First-principles data

| Compound | Space group | Theory | Result |
|---|---|---|---|
| Au2CaSi2 | I4/mmm | DFT-r2SCAN | ε_1 at 633 nm 1.8; imaginary part of the relative permittivity at 633 nm 9.5 |
| MgAg2Au | I-4m2 | DFT-r2SCAN | N(E_F) including spin-orbit coupling 0.27 per eV per atom |
| Au5Cu6Sb | Immm | DFT-r2SCAN | ε_1 at 633 nm -13; imaginary part of the relative permittivity at 633 nm 11 |
| ordered Rb0.5K0.5VO3 | C2/c | DFT-r2SCAN | number of 2p electrons per oxygen atom in filled states 4.8; DOS-weighted average of E − E_VBM over occupied O 2p states -1.80 eV |